Computed values

Formula & Symmetry & Theory & Result \\
\hline
BKP$_2$Rb$_2$ & #15 & r2SCAN+rVV10 & V$_{zz}$ at the P nucleus -2.12 ×10²¹ V/m²; asymmetry parameter of the electric field gradient at P 0.27 \\
intermetallic V$_9$Mo & #12 & r2SCAN & V$_{zz}$ at the Mo nucleus 3.82 ×10²¹ V/m²; asymmetry parameter of the electric field gradient at Mo 0.13; magnitude of e²qQ/h at the Mo site 2.03 MHz; highest Mo NQR frequency 0.607 MHz \\
intermetallic Y$_2$PdIn$_8$ & #123 & r2SCAN & V$_{zz}$ at the Y nucleus -0.34 ×10²¹ V/m²; asymmetry parameter of the electric field gradient at Y 0.00 \\
Br$_3$Cl$_2$NY$_4$ & #12 & r2SCAN+rVV10 & V$_{zz}$ at the N nucleus -1.34 ×10²¹ V/m²; asymmetry parameter of the electric field gradient at N 0.63; magnitude of e²qQ/h at the N site 0.662 MHz; highest N NQR frequency 0.601 MHz; V$_{zz}$ at the Cl nucleus -1.69 ×10²¹ V/m²; asymmetry parameter of the electric field gradient at Cl 0.84 \\
pyrochlore manganese pyroantimonate & - & r2SCAN+U & V$_{zz}$ at the Mn nucleus -8.71 ×10²¹ V/m²; asymmetry parameter of the electric field gradient at Mn 0.00; magnitude of e²qQ/h at the Mn site 69.5 MHz; highest Mn NQR frequency 20.8 MHz; V$_{zz}$ at the Sb nucleus 0.50 ×10²¹ V/m²; asymmetry parameter of the electric field gradient at Sb 0.01 \\
BaAu2AlSe4 & I222 & r2SCAN+rVV10 & V$_{zz}$ at the Ba nucleus 1.47 ×10²¹ V/m²; asymmetry parameter of the electric field gradient at Ba 0.92; magnitude of e²qQ/h at the Ba site 8.38 MHz; highest Ba NQR frequency 4.74 MHz; V$_{zz}$ at the Al nucleus 0.27 ×10²¹ V/m²; asymmetry parameter of the electric field gradient at Al 0.77 \\
potassium barium manganese chloride (KBaMnCl$_5$) & #15 & r2SCAN+U+rVV10 & V$_{zz}$ at the K nucleus 2.16 ×10²¹ V/m²; asymmetry parameter of the electric field gradient at K 0.39; magnitude of e²qQ/h at the K site 3.15 MHz; highest K NQR frequency 1.61 MHz; V$_{zz}$ at the Ba nucleus -9.78 ×10²¹ V/m²; asymmetry parameter of the electric field gradient at Ba 0.66 \\
intermetallic Sr$_4$GaBi & #15 & r2SCAN & V$_{zz}$ at the Ga nucleus 10.1 ×10²¹ V/m²; asymmetry parameter of the electric field gradient at Ga 0.28; magnitude of e²qQ/h at the Ga site 41.7 MHz; highest Ga NQR frequency 21.1 MHz; V$_{zz}$ at the Bi nucleus 15.2 ×10²¹ V/m²; asymmetry parameter of the electric field gradient at Bi 0.75 \\